Calculated properties

monoclinic CoAsO4 in C2/m, pressurized to 4 GPa by HSE06+D3(BJ) → theoretical direct band gap 4.627 eV
rhombohedral Pb2CdSnS4 in R3m, lattice parameters set to Pb2CdSnSe4 values by GGA-PBEsol (remark: doubtful: a control may not isolate what it is meant to, or may not be quite as described) → theoretical E_gap 0.89 eV
trigonal MgYAl4 in P-3m1 by vdW-DF3-opt2 → electronic density of states near the Fermi level (within about 0.4 eV) 0.466 states/eV per atom
monoclinic Na3In3Se2S4 in C2/m by GGA-PBEsol → G_Hill 24.75 GPa, aggregate Young's modulus Y (VRH) 63.13 GPa, maximum phonon frequency at Γ (simulation cell) 267.1 cm^-1, E_mix (ref. NaInSe2 and NaInS2, both P-3m1) 5.603 meV per atom, Poisson's ratio (Voigt–Reuss–Hill average) 0.275, longitudinal sound speed in the polycrystalline material 4.247 km s⁻¹
rhombohedral Ge3C in R-3m by GGA-PBEsol → C33 231.0 GPa, C44 46.90 GPa, Poisson's ratio (Voigt–Reuss–Hill average) 0.246, longitudinal sound speed in the polycrystalline material 5.197 km s⁻¹, isotropic aggregate VS 3.017 km s⁻¹, Debye temperature derived from elastic moduli 384.6 K
hexagonal LaAgSb in P-6m2 by PET-MAD-S 1.6 (machine-learned potential) → mean atomic volume 27.2 A^3/atom
rhombohedral Sn7S3Se4 in R3m by PET-OMAD-S (machine-learned potential) → C44 44.33 GPa, Poisson's ratio (Voigt–Reuss–Hill average) 0.316, longitudinal sound speed in the polycrystalline material 3.809 km s⁻¹, isotropic aggregate VS 1.977 km s⁻¹, Debye temperature derived from elastic moduli 225.0 K
cubic Ir4Sn7Pb in P-43m by r²SCAN → E_f -0.24 eV atom⁻¹